Simulation summary

LDA gives Po_i^0 in Pb2Bi2S3Po2 in P-3m1 (supercell of 36 atoms) (remark: doubtful) a cell spin magnetic moment of 0.424 Bohr magnetons and a highest spin moment of any atom of 0.167 Bohr magnetons.
HSE06 gives the (110) surface of Hf2CN in P4/nmm (4.6 Å film) (remark: doubtful: it includes the strain energy of another functional's geometry) a γ_surf of 1.86 J/m2.
PET-OMat-S (machine-learned potential) predicts that TaCrAlC in P-6m2 has a lowest zone-center optical phonon frequency (negative if imaginary) of 68.45 1/cm.
GW (G0W0 from r2SCAN) gives HfTi2GeO8 in Pm a calculated maximum gap around the Fermi energy of 5.226 eV and a calculated energy of the lowest unoccupied state relative to the highest occupied state of 5.226 eV.
PET-OMAD-S (machine-learned potential) predicts that HfRuPdGa in I-4m2 has a Hill shear modulus of 60.16 GPa, a Young's modulus (Voigt–Reuss–Hill average) of 162.5 GPa, an elastic modulus C11 of 230.6 GPa, an elastic modulus C12 of 149.2 GPa, an elastic modulus C13 of 162.4 GPa and an elastic modulus C33 of 224.8 GPa.
HSEsol predicts that Mg2ZnO3 in P4/mmm has a calculated maximum gap around the Fermi energy of 3.999 eV and a calculated energy of the lowest unoccupied state relative to the highest occupied state of 3.999 eV.
r2SCAN+rVV10 predicts that Cu3CdSn2O6 in P4mm has a N(E) within ~0.4 eV of EF of 0.235 states/eV per atom.
PBEsol predicts that Ag_Pd (site 4 of 4) in YPd9In2 in P4/mmm (sublattice concentration 1/18) has a N(E) within ~0.4 eV of EF of 0.621 states/eV per atom.
r2SCAN predicts that the (010) surface of In2AlSb3 in Cm (8.6 Å film) (remark: doubtful: it includes the strain energy of another functional's geometry) has a γ_surf of 0.40 J/m2.
LDA gives Zr3PTe14 in Cm (pair arrangement: intermediate) (remark: doubtful: it includes the strain energy of another functional's geometry) an energy change ΔE on forming the pair from isolated defects of -0.042 eV.
PBEsol predicts that RhCo2Ni2Al5 (101) in P4/mmm (slab thickness = 8.4 Å) has a magnetization M of 0.11 μB/atom.
r2SCAN+D3(BJ) gives AsSe2 in C2 a reciprocal of the direction-averaged inverse hole effective mass of 0.467 m0.
optB86b-vdW predicts that Nb2Ru3Al (110) in P4/mmm (slab thickness = 8.7 Å) (remark: doubtful) has a N(E) within ~0.2 eV of EF of 0.540 states/eV per atom.
r2SCAN gives Mo_V in vanadium in Im-3m (sublattice concentration 1/32) a N(E) within ~0.4 eV of EF of 1.536 states/eV per atom.
r2SCAN gives the (010) surface of AgCuAl in P21/m (11.0 Å film) (remark: doubtful) a N(E) within ~0.2 eV of EF of 0.247 states/eV per atom.
HSE06 predicts that Mg2CdZnO4 (11-20) in P3m1 (slab thickness = 5.0 Å) has a γ_surf of 1.09 J/m2.